{"compound": "splitting of Al(C2H5)2* into Al(C2H5)* + C2H5* on the mixed aluminum/nickel-terminated NiAl(110) surface", "method": "optB88-vdW//rev-vdW-DF2", "remark": "this method puts whole depositions too far uphill", "reaction energy relative to isolated adsorbed species, without coadsorbate interactions [eV]": 0.32}
{"compound": "polar o-ZrO2 with 12.5% of the cations replaced by Ce", "system": "(001) film, -2% epitaxial strain, one Zr28Ce4O64 SQS supercell", "method": "r2SCAN+rVV10", "remark": "not checked against measurements", "a [Å]": 5.200, "unit-cell parameter b [Å]": 5.010, "lattice constant c [Å]": 5.216}
{"compound": "interstitial C near the interface of SiO2 with the ±c faces of 4H-SiC", "system": "4.2 Å into 4H-SiC from interface 1 (Si-face (0001), SiO2/4H-SiC), 1 C + 2 Si bonds at q = +2, 1 C + 3 Si bonds at q = -2", "method": "r2SCAN meta-GGA", "remark": "one site in one model; one charge is only metastable; its depth differs with its charge; the same calculation in HSE06 missed its lab check", "defect level (-1/-2) above EV of 4H-SiC [eV]": 2.77}
{"compound": "In-Ga-Zn oxide (amorphous, 3:2:1 metal atomic ratio)", "system": "Ga atom (neighbours O at 1.85, 1.86 and 1.86 Å; nearest metal In at 2.89 Å; 1.96 Å from the defect) with the most spin in its sphere at an O vacancy holding one H (charge 0; as H on metal; the missing O was bonded to 1 In, 2 Ga and 1 Zn; nearest metals In at 1.8 Å, Ga at 2.0 Å, Zn at 2.2 Å, Ga at 2.5 Å and Ga at 3.5 Å)", "method": "r2SCAN meta-GGA", "remark": "not checked against measurements; a learned potential made the glass; it may ionize in a larger cell; this method's Ga and In couplings were 30 to 70% too small in two measured radicals; the isotropic part lacks core polarization; this form is never the stable one in HSE06", "⁶⁹Ga isotropic HFC constant [MHz]": 1207, "⁶⁹Ga principal hyperfine coupling (smallest in magnitude) [MHz]": 1157, "principal value of A(⁶⁹Ga) with the second-largest magnitude [MHz]": 1159, "largest-magnitude ⁶⁹Ga A-tensor principal component [MHz]": 1305}